Relaxed structures from a DFT study of these cases:
- an N dangling bond (backed by three Ga) with added H near the interface of HfO2 on GaN(0001)
- an N dangling bond (backed by three Ga) near the interface of HfO2 on GaN(0001)

They can include metastable forms and reference structures, such as a clean host or a free molecule. Learned potentials proposed many of the starting structures, and made any amorphous part.

A periodic cell (Ga75H3Hf36N75O73, charge +1), relaxed in HSE06:
262
Lattice="11.4785 0 0 -0.4415 11.47 0 0.3635 -0.1144 23.3649" pbc="T T T"
N 6.725 0.403 0.096
N 8.959 2.57 0.112
N 5.779 3.35 0.086
N 2.564 3.948 0.108
N 4.887 6.362 0.113
N 1.835 7.005 0.124
N 10.258 7.835 0.089
N 0.995 10.234 0.132
N 0.549 1.555 0.225
N 10.977 4.697 0.165
N 6.979 8.61 0.205
N 4.164 9.328 0.215
N 8.008 5.614 0.27
N 3.666 0.959 0.369
Ga 8.804 9.012 0.582
N 9.322 10.856 0.58
Ga 4.373 4.548 0.713
Ga 0.562 8.406 0.687
Ga 8.476 0.824 0.807
Ga 10.732 2.89 0.843
Ga 7.543 3.767 0.782
Ga 1.269 5.245 0.791
Ga 9.832 6.081 0.823
Ga 5.834 10.065 0.832
Ga 2.8 10.579 0.767
Ga 5.388 1.608 0.878
Ga 2.247 2.181 0.9
Ga 6.618 6.83 0.932
Ga 3.553 7.588 0.877
Ga -0.323 11.338 1.016
N 4.449 4.574 2.713
N 0.526 8.393 2.696
N 8.894 9.174 2.7
N 8.465 0.776 2.79
N 5.378 1.541 2.807
N 2.275 2.26 2.833
N 10.681 3.008 2.804
N 7.577 3.822 2.754
N 1.362 5.316 2.755
N 9.779 6.11 2.775
N 6.671 6.862 2.837
N 3.581 7.618 2.807
N 5.822 9.981 2.789
N 2.737 10.666 2.76
N -0.358 11.426 2.92
Ga 6.7 0.275 3.434
Ga 3.611 0.979 3.411
Ga 8.902 2.556 3.421
Ga 5.798 3.337 3.394
Ga 2.704 4.062 3.401
Ga 11.094 4.809 3.413
Ga 8.021 5.594 3.425
Ga 4.89 6.334 3.42
Ga 1.808 7.099 3.393
Ga 10.252 7.895 3.357
Ga 7.114 8.674 3.382
Ga 4.057 9.412 3.399
Ga 1.004 10.131 3.43
Ga 9.317 10.942 3.428
Ga 0.519 1.765 3.477
N 5.809 3.317 5.347
N 10.217 7.901 5.329
N 7.145 8.659 5.343
N 6.707 0.245 5.372
N 3.607 0.996 5.358
N 0.504 1.772 5.41
N 8.904 2.537 5.38
N 2.711 4.072 5.358
N 11.096 4.828 5.371
N 8.017 5.601 5.372
N 4.916 6.361 5.365
N 1.817 7.118 5.354
N 4.054 9.409 5.355
N 0.961 10.166 5.378
N 9.333 10.937 5.373
Ga 11.547 -0.023 6.002
Ga 8.466 0.75 6.018
Ga 5.375 1.522 5.97
Ga 2.287 2.279 5.986
Ga 10.665 3.054 6.037
Ga 7.575 3.815 5.996
Ga 4.48 4.58 5.988
Ga 1.383 5.339 6.006
Ga 9.782 6.113 6.001
Ga 6.683 6.876 5.995
Ga 3.586 7.633 5.994
Ga 0.5 8.388 6.01
Ga 8.897 9.158 6.019
Ga 5.814 9.926 5.994
Ga 2.734 10.682 5.997
N 11.542 -0.008 7.947
N 5.388 1.503 7.906
N 2.285 2.278 7.926
N 7.588 3.809 7.944
N 4.493 4.58 7.929
N 5.809 9.917 7.939
N 2.723 10.685 7.939
N 8.472 0.733 7.965
N 10.674 3.057 8.003
N 1.384 5.342 7.969
N 9.78 6.115 7.961
N 6.68 6.886 7.953
N 3.582 7.634 7.952
N 0.488 8.392 7.964
N 8.896 9.164 7.969
Ga 3.623 1.01 8.537
Ga 5.81 3.283 8.532
Ga 2.732 4.058 8.543
Ga 6.694 0.224 8.58
Ga 0.538 1.761 8.593
Ga 8.895 2.516 8.581
Ga 11.097 4.858 8.633
Ga 8.006 5.607 8.576
Ga 4.909 6.364 8.588
Ga 1.823 7.129 8.6
Ga 10.2 7.891 8.639
Ga 7.13 8.669 8.629
Ga 4.048 9.415 8.589
Ga 0.947 10.191 8.561
Ga 9.359 10.937 8.634
N 6.702 0.208 10.521
N 3.646 1.019 10.459
N 8.894 2.493 10.548
N 5.817 3.262 10.455
N 2.763 4.047 10.477
N 7.981 5.598 10.524
N 4.033 9.424 10.542
N 0.94 10.206 10.492
N 0.568 1.773 10.562
N 11.104 4.865 10.639
N 4.882 6.364 10.552
N 1.8 7.127 10.579
N 10.192 7.891 10.592
N 7.119 8.683 10.578
N 9.383 10.943 10.593
Ga 7.551 3.795 11.045
Ga 2.37 2.278 11.124
Ga 10.677 3.036 11.066
Ga 4.526 4.536 11.109
Ga 1.467 5.29 11.125
Ga 6.669 6.901 11.14
Ga 0.472 8.459 11.115
Ga 2.711 10.727 11.078
Ga 11.584 -0.012 11.248
Ga 8.445 0.676 11.153
Ga 5.4 1.498 11.159
Ga 3.567 7.664 11.184
Ga 9.705 6.131 11.287
Ga 8.882 9.168 11.33
Ga 5.775 9.946 11.257
O 10.6 2.793 12.913
O 7.513 3.691 12.913
O 4.789 4.226 12.935
O 2.046 5.281 12.94
H 8.855 9.259 12.885
O 2.502 11.039 12.859
O 5.377 1.27 12.96
O 2.494 2.41 13.018
O 6.404 6.895 12.981
O 0.636 8.637 12.986
O 0.337 0.091 13.119
O 8.314 0.614 13.071
O 9.275 6.257 13.06
O 3.393 7.871 13.069
O 5.652 9.923 13.116
Hf 8.813 2.476 13.882
Hf 1.534 7.058 13.891
Hf 0.691 1.937 13.986
Hf 6.42 5.098 14.079
Hf 3.923 0.829 14.163
Hf 5.14 8.04 14.177
Hf 3.326 4.346 14.32
Hf 1.228 10.215 14.328
O 4.693 6.035 14.605
Hf 6.875 11.094 14.59
O 11.441 6.003 14.694
O 9.002 4.101 15.033
Hf 9.429 6.198 14.996
O 6.804 9.023 14.987
O 1.889 0.82 15.144
O 1.472 3.421 15.205
O 3.084 10.461 15.16
O 10.459 1.836 15.362
O 3.977 2.538 15.437
O 2.412 5.921 15.425
O 5.573 0.38 15.546
O 7.738 1.712 15.477
O 7.431 6.287 15.544
O 1.441 8.299 15.471
O 6.026 4.092 15.776
O -0.149 10.186 15.801
O 8.529 10.751 15.872
O 4.284 8.383 16.105
O 9.687 7.958 16.219
Hf 0.694 4.969 16.332
Hf 10.702 0.183 16.689
Hf 6.026 2.223 16.687
Hf 7.838 8.89 16.662
Hf 9.384 3.15 16.876
O 9.967 5.278 16.853
Hf 4.188 10.386 16.854
Hf 2.535 2.217 17.019
Hf 2.983 7.131 17.001
Hf -0.007 8.602 17.152
O 6.222 10.152 17.168
O 4.661 5.873 17.314
O 2.427 4.347 17.36
Hf 6.692 5.457 17.4
O 0.84 1.238 17.535
O 0.723 6.616 17.507
O 7.554 3.444 17.559
O 3.546 0.521 17.699
O 11.363 3.655 17.654
O 6.945 7.49 17.879
O 2.069 8.903 17.852
O 9.812 1.461 18.036
O 4.433 2.828 18.083
O 10.62 10.195 18.202
O 6.111 0.924 18.352
O 8.198 9.579 18.689
Hf 3.839 4.73 18.78
O 8.405 5.762 18.842
Hf 10.37 5.586 18.865
O 4.402 9.875 18.864
O 3.064 6.714 19.075
O 10.382 7.618 19.145
Hf 11.538 2.255 19.191
O 5.876 4.834 19.231
Hf 6.371 10.568 19.177
O 2.162 2.715 19.328
Hf 4.335 1.157 19.595
O 10.083 3.696 19.679
Hf 7.923 7.581 19.696
Hf 2.842 8.934 19.71
Hf 9.63 10.475 19.99
O 11.4 0.551 20.298
O 8.35 0.168 20.443
O 6.43 8.899 20.422
O 2.284 10.689 20.368
O 5.707 0.068 20.747
O 5.544 2.509 20.688
O 1.344 5.102 20.758
O 1.335 7.89 20.828
O 3.904 4.709 20.941
O 9.021 8.724 21.026
Hf 6.17 4.405 21.131
O 10.073 5.869 21.095
O 3.985 7.93 21.131
O 6.887 6.452 21.173
O 2.944 1.456 21.35
O 0.228 2.817 21.315
O 7.938 3.399 21.297
Hf 10.832 7.812 21.272
O 11.128 9.86 21.301
Hf 2.171 3.334 21.404
Hf 2.623 6.433 21.393
Hf 7.082 1.338 21.502
Hf 1.409 -0.059 21.621
Hf 10.012 3.902 21.684
Hf 5.768 8.003 22.036
H 8.277 5.73 22.643
H 3.969 0.951 22.717

A periodic cell (Ga75H4Hf36N75O73), relaxed in r2SCAN:
263
Lattice="11.4785 0 0 -0.4415 11.47 0 0.3635 -0.1144 23.3649" pbc="T T T"
N 6.709 0.425 0.059
N 8.957 2.633 0.068
N 5.777 3.381 0.074
N 2.57 3.977 0.105
N 10.99 4.722 0.137
N 4.89 6.376 0.107
N 1.84 7.025 0.124
N 10.273 7.842 0.064
N 1.01 10.249 0.095
N 0.579 1.6 0.169
N 6.985 8.622 0.182
N 4.172 9.345 0.202
N 8.013 5.643 0.261
N 3.673 0.978 0.364
N 9.322 10.912 0.46
Ga 8.814 9.012 0.575
Ga 8.468 0.89 0.716
Ga 4.37 4.569 0.716
Ga 0.563 8.429 0.691
Ga 10.742 2.916 0.815
Ga 7.542 3.8 0.776
Ga 1.267 5.266 0.793
Ga 9.845 6.093 0.82
Ga 5.846 10.078 0.831
Ga 2.809 10.594 0.758
Ga 5.393 1.632 0.866
Ga 2.253 2.205 0.892
Ga 6.622 6.852 0.936
Ga 3.557 7.606 0.878
Ga -0.301 11.396 0.966
H 9.154 10.79 1.456
N 8.474 0.77 2.738
N 7.579 3.82 2.748
N 4.447 4.576 2.716
N 0.518 8.395 2.696
N 8.889 9.138 2.698
N 5.385 1.543 2.798
N 2.274 2.26 2.828
N 10.684 3.005 2.785
N 1.362 5.32 2.757
N 9.783 6.102 2.773
N 6.667 6.858 2.84
N 3.581 7.622 2.808
N 5.834 9.978 2.785
N 2.736 10.667 2.752
N -0.363 11.419 2.882
Ga 6.723 0.277 3.419
Ga 3.615 0.979 3.402
Ga 8.906 2.536 3.403
Ga 5.8 3.337 3.391
Ga 2.7 4.062 3.401
Ga 11.09 4.804 3.409
Ga 8.024 5.593 3.424
Ga 4.891 6.337 3.424
Ga 1.8 7.108 3.394
Ga 10.223 7.903 3.368
Ga 7.147 8.671 3.395
Ga 4.066 9.419 3.397
Ga 0.988 10.14 3.422
Ga 0.511 1.75 3.462
Ga 9.321 10.917 3.467
N 5.809 3.311 5.347
N 10.22 7.887 5.349
N 6.708 0.24 5.366
N 3.606 0.99 5.355
N 0.502 1.762 5.404
N 8.904 2.529 5.372
N 2.709 4.066 5.362
N 11.095 4.818 5.374
N 8.016 5.595 5.376
N 4.914 6.356 5.371
N 1.816 7.113 5.36
N 7.137 8.65 5.361
N 4.053 9.405 5.357
N 0.958 10.158 5.38
N 9.331 10.928 5.394
Ga 8.461 0.745 6.022
Ga 5.376 1.511 5.966
Ga 2.281 2.27 5.982
Ga 10.663 3.043 6.034
Ga 7.579 3.807 5.993
Ga 4.479 4.574 5.989
Ga 1.38 5.333 6.008
Ga 9.784 6.108 6.008
Ga 6.682 6.874 6.003
Ga 3.584 7.629 5.997
Ga 0.496 8.381 6.017
Ga 8.894 9.142 6.029
Ga 5.814 9.921 5.997
Ga 2.728 10.674 5.995
Ga 11.108 11.439 6.008
N 5.386 1.493 7.908
N 2.281 2.269 7.929
N 7.587 3.799 7.947
N 4.49 4.572 7.933
N 5.805 9.911 7.949
N 2.719 10.676 7.944
N 11.539 -0.017 7.959
N 8.468 0.724 7.973
N 10.672 3.047 8.009
N 1.381 5.333 7.977
N 9.777 6.103 7.975
N 6.677 6.876 7.967
N 3.579 7.626 7.961
N 0.486 8.382 7.978
N 8.893 9.154 7.986
Ga 3.62 1 8.539
Ga 5.808 3.274 8.532
Ga 2.73 4.048 8.548
Ga 6.691 0.216 8.588
Ga 0.534 1.751 8.602
Ga 8.893 2.505 8.588
Ga 11.095 4.847 8.641
Ga 8.002 5.595 8.584
Ga 4.906 6.356 8.595
Ga 1.819 7.12 8.61
Ga 7.126 8.662 8.639
Ga 4.046 9.409 8.596
Ga 0.943 10.181 8.569
Ga 9.354 10.927 8.645
Ga 10.196 7.88 8.652
N 6.697 0.201 10.535
N 3.641 1.007 10.463
N 5.812 3.254 10.457
N 2.763 4.035 10.486
N 7.976 5.585 10.534
N 0.933 10.195 10.505
N 0.563 1.762 10.577
N 8.892 2.48 10.559
N 4.878 6.355 10.563
N 1.796 7.116 10.596
N 10.183 7.878 10.612
N 7.114 8.678 10.594
N 4.029 9.415 10.553
N 9.376 10.932 10.611
N 11.102 4.856 10.656
Ga 2.369 2.265 11.134
Ga 10.671 3.027 11.081
Ga 7.546 3.781 11.052
Ga 4.526 4.527 11.122
Ga 1.467 5.276 11.141
Ga 6.667 6.893 11.147
Ga 0.464 8.447 11.128
Ga 2.705 10.716 11.086
Ga 8.439 0.666 11.175
Ga 5.394 1.493 11.161
Ga 3.564 7.655 11.194
Ga 11.577 -0.024 11.263
Ga 9.697 6.117 11.303
Ga 5.768 9.94 11.276
Ga 8.875 9.157 11.356
O 10.591 2.799 12.933
O 7.506 3.665 12.919
O 4.81 4.221 12.946
H 8.852 9.245 12.906
O 2.494 11.026 12.867
O 5.362 1.284 12.963
O 2.501 2.388 13.027
O 2.066 5.262 12.95
O 6.408 6.895 12.988
O 0.619 8.627 13.002
O 0.324 0.078 13.136
O 8.3 0.603 13.099
O 9.235 6.229 13.075
O 3.386 7.867 13.08
O 5.631 9.926 13.135
Hf 8.808 2.464 13.907
Hf 1.532 7.044 13.891
Hf 0.69 1.928 13.993
Hf 6.453 5.098 14.088
Hf 3.916 0.825 14.165
Hf 5.136 8.034 14.184
Hf 3.355 4.343 14.34
Hf 1.226 10.194 14.346
O 4.707 6.029 14.614
Hf 6.879 11.078 14.636
O 11.435 5.98 14.677
Hf 9.426 6.187 15.013
O 6.818 8.998 14.974
O 8.935 4.104 15.053
O 1.879 0.807 15.16
O 1.481 3.408 15.206
O 3.084 10.443 15.165
O 10.456 1.839 15.373
O 2.416 5.91 15.428
O 5.563 0.39 15.543
O 7.749 1.7 15.522
O 3.977 2.535 15.452
O 1.454 8.275 15.479
O 7.43 6.326 15.578
O 6.032 4.092 15.774
O -0.147 10.163 15.819
O 8.548 10.719 15.87
O 4.295 8.376 16.115
O 9.693 7.94 16.23
Hf 0.693 4.948 16.326
Hf 10.7 0.171 16.689
Hf 6.003 2.221 16.7
Hf 7.832 8.834 16.657
O 9.979 5.256 16.849
Hf 9.36 3.135 16.906
Hf 4.194 10.391 16.851
Hf 2.516 2.21 17.035
Hf 2.981 7.129 16.999
O 6.244 10.174 17.121
Hf -0.01 8.591 17.196
O 4.649 5.85 17.3
O 2.418 4.342 17.37
Hf 6.675 5.457 17.417
O 0.719 6.593 17.513
O 0.836 1.204 17.55
O 7.532 3.444 17.589
O 11.379 3.613 17.625
O 3.542 0.508 17.699
O 6.89 7.503 17.909
O 2.05 8.903 17.861
O 9.793 1.437 18.045
O 4.422 2.827 18.092
O 10.628 10.204 18.217
O 6.105 0.915 18.345
O 8.204 9.57 18.673
Hf 3.822 4.729 18.796
O 8.418 5.795 18.805
O 4.431 9.816 18.834
Hf 10.392 5.604 18.853
O 3.077 6.722 19.062
O 10.423 7.643 19.112
Hf 11.522 2.255 19.194
O 5.864 4.847 19.245
Hf 6.379 10.565 19.152
O 2.143 2.692 19.325
Hf 4.295 1.149 19.616
O 10.047 3.705 19.63
Hf 7.922 7.585 19.709
Hf 2.852 8.933 19.707
Hf 9.636 10.479 19.991
O 11.384 0.571 20.329
O 2.341 10.734 20.329
O 8.339 0.169 20.42
O 6.444 8.92 20.434
O 5.686 0.051 20.729
O 5.518 2.508 20.687
O 1.365 5.114 20.708
O 1.359 7.886 20.825
O 3.901 4.702 20.954
O 9.04 8.731 21.02
O 10.059 5.889 21.056
O 3.996 7.924 21.118
Hf 6.146 4.41 21.157
O 6.893 6.455 21.168
O 11.19 9.844 21.217
O 2.948 1.48 21.344
O 11.667 2.864 21.282
O 7.915 3.407 21.259
Hf 10.856 7.82 21.268
Hf 2.133 3.338 21.436
Hf 2.64 6.432 21.412
Hf 7.061 1.333 21.472
Hf 1.43 -0.066 21.606
Hf 9.976 3.92 21.661
Hf 5.775 8.019 22.044
H 8.274 5.764 22.634
H 3.982 0.967 22.71
